DFT results

| Formula | Symmetry | System | Method | Remark | Result |
|---|---|---|---|---|---|
| Zr5RuSn2 | I4/mcm | - | r2SCAN meta-GGA | the magnetic order is undecided | total magnetic moment per atom 0.12 μ_B/atom |
| ScCo2 | Fd-3m | no spin | r2SCAN meta-GGA | - | elastic shear modulus 72 GPa; elastic modulus (E) 189 GPa |
| LaVON₂ | No. 28 | - | r2SCAN+D4 | - | total magnetic moment per atom 0.00 μ_B/atom |
| BaSr₃SiI₄ | No. 12 | - | r2SCAN+rVV10 | - | total magnetic moment per atom 0.00 μ_B/atom |